DFT results

ωB97M-V/SMD//B3LYP-D4 run on HF2⁻ attack in aqueous solution that breaks the Si–Si bond of SiH-Si at a (111)-type corner of a ten-atom silicon cage passivated with hydrogen, 3 further explicit waters, etchant at 1 mol/L, associative path (remark: this method missed its lab check) finished: Gibbs energy of the reactant complex relative to the separated reactants (25 °C) = 29.4 kJ/mol, Gibbs energy of the first transition state relative to the separated reactants (Si-F forms and 2 H transfers, 25 °C) = 72.2 kJ/mol, Gibbs energy of the intermediate relative to the separated reactants (adduct, 25 °C) = 61.7 kJ/mol, Gibbs energy of the second transition state relative to the separated reactants (Si-Si breaks and H transfer, 25 °C) = 112.8 kJ/mol, Gibbs energy of the product complex relative to the separated reactants (25 °C) = -43.2 kJ/mol
LAK on r2SCAN geometries run on amorphous In-Ga-Zn-O (In:Ga:Zn = 3:1:1), O atom (bonded to 2 In and 1 Ga; 2.81 Å from the defect) at an O vacancy (charge +2; the missing O was bonded to 3 In; nearest metals In at 2.6 Å, In at 2.6 Å, In at 2.7 Å, In at 3.1 Å and In at 3.5 Å) (remark: such values missed their lab check; a learned potential made the glass) finished: quadrupole coupling C_Q of ¹⁷O = -5.09 MHz
scalar-relativistic LDA run on single gas-phase pair of neutral K and As atoms, lowest electronic state found, classical scattering by the repulsive part of the potential, by centre-of-mass energy (remark: not checked against measurements) finished: momentum-transfer cross section (at 100 eV) = 3.84 Å², momentum-transfer cross section (at 300 eV) = 2.26 Å², momentum-transfer cross section (at 1000 eV) = 1.10 Å², momentum-transfer cross section (at 3000 eV) = 0.541 Å²
r2SCAN meta-GGA run on Si (silicon) in #227, ordered alloy with Ge on 1 of 8 Si sites, neutral Si7Ge cell of symmetry P-43m, in shear on (111) along [11-2], other stresses relaxed (remark: on a k-mesh that may miss the band edges) finished: calculated band gap (from the highest filled to the lowest empty level, so zero if the guest adds carriers, at 17.5% shear strain) = 0.00 eV, calculated band gap (from the highest filled to the lowest empty level, so zero if the guest adds carriers, at 21% shear strain) = 0.00 eV, calculated band gap (from the highest filled to the lowest empty level, so zero if the guest adds carriers, at 24.5% shear strain) = 0.00 eV, calculated band gap (from the highest filled to the lowest empty level, so zero if the guest adds carriers, at 28% shear strain) = 0.00 eV, calculated band gap (from the highest filled to the lowest empty level, so zero if the guest adds carriers, at 31.5% shear strain) = 0.00 eV, calculated band gap (from the highest filled to the lowest empty level, so zero if the guest adds carriers, at 35% shear strain) = 0.00 eV